Calculations on TiZrN2 [P-6m2] (+2% biaxial strain in the (10-10) plane) with DFT-PBE yield a density of states within about 0.2 eV of the Fermi energy of 0.321 states/eV per atom, an average Fermi velocity of 4.792 10⁵ m/s, a strain energy of 14.87 meV atom⁻¹ and an average in-plane stress (σxx + σyy)/2 (tensile > 0) of 10.19 GPa.
Calculations on intermetallic TiTaAl2 [Pmmm] (at p = 3 GPa) with r²SCAN+rVV10 yield a density of states within about 0.2 eV of the Fermi energy of 0.548 states/eV per atom and an average Fermi velocity of 4.719 10⁵ m/s.
With MS2, we obtain for BiRuO3 (bismuth ruthenium oxide) [R3c] a density of states within about 0.2 eV of the Fermi energy of 0.566 states/eV per atom.
With DFT-PBEsol, we obtain for HfNiGeSi [Pmn21] (biaxial ε∥ = -2.4%, (010) plane) a density of states within about 0.2 eV of the Fermi energy of 0.251 states/eV per atom, a strain energy of 12.04 meV atom⁻¹ and an average in-plane stress (σxx + σyy)/2 (tensile > 0) of -5.460 GPa.
With WC, we obtain for Cs2TlNiF6 (cesium thallium nickel fluoride) [Fm-3m] a density of states within about 0.2 eV of the Fermi energy of 0.219 states/eV per atom, a spin polarization near the Fermi level of 99.98 % and a largest atomic spin magnetic moment of 0.972 μ_B.
Calculations on RuCoNiSi6 (ruthenium cobalt nickel silicide) [Imm2] with MS2 yield a density of states within about 0.2 eV of the Fermi energy of 0.321 states/eV per atom.
Calculations on HfTiC2 (hafnium titanium carbide) [R-3m] with vdW-DF-cx yield a density of states within about 0.2 eV of the Fermi energy of 0.148 states/eV per atom.
With rSCAN, we obtain for PbSiC2 [Pmm2] a density of states within about 0.2 eV of the Fermi energy of 0.318 states/eV per atom and an average Fermi velocity of 7.480 10⁵ m/s.
Calculations on NiAgIn [P63/mmc] with DFT-PBEsol yield a density of states within about 0.2 eV of the Fermi energy of 0.539 states/eV per atom.
Calculations on Cu2TlSe2 (copper thallium selenide) [I4/mmm] (biaxial ε∥ = -1.2%, (100) plane) with LDA (VWN) yield a density of states within about 0.2 eV of the Fermi energy of 0.459 states/eV per atom.
Calculations on delta-WN [P-6m2] with DFT-r2SCAN yield a density of states within about 0.2 eV of the Fermi energy of 0.491 states/eV per atom, an average Fermi velocity of 7.368 10⁵ m/s and an energy relative to wurtzite of -21.24 meV atom⁻¹.
With DFT (LDA), we obtain for CaF2-type cobalt disilicide (uniaxial [110] strain of -3%) a density of states within about 0.2 eV of the Fermi energy of 0.333 states/eV per atom, an average Fermi velocity of 7.494 10⁵ m/s, a strain energy of 6.270 meV atom⁻¹ and a longitudinal stress in uniaxial tension (+) or compression (−) of -5.271 GPa.
With DFT-PBEsol, we obtain for intermetallic Fe5Ni [Cmmm] (+1% axial strain along [100] at fixed cross-section) a density of states within about 0.2 eV of the Fermi energy of 1.051 states/eV per atom, a spin polarization near the Fermi level of 13.53 %, a largest atomic spin magnetic moment of 2.366 μ_B, a strain energy of 1.025 meV atom⁻¹ and a longitudinal stress in uniaxial tension (+) or compression (−) of 2.582 GPa.
Calculations on ZrMoN2 (zirconium molybdenum nitride) [R-3m] with DFT-r2SCAN yield a density of states within about 0.2 eV of the Fermi energy of 0.508 states/eV per atom and an average Fermi velocity of 4.903 10⁵ m/s.
Calculations on Pb2PdHgO4 (lead palladium mercury oxide) [P4/mmm] (in the Ba2PdHgO4 lattice) with DFT (LDA) (remark: doubtful) yield a density of states within about 0.2 eV of the Fermi energy of 0.208 states/eV per atom.
Calculations on Hg2BiBr (mercury bismuth bromide) [R-3m] with DFT-PBEsol yield a density of states within about 0.2 eV of the Fermi energy of 0.476 states/eV per atom and an average Fermi velocity of 5.747 10⁵ m/s.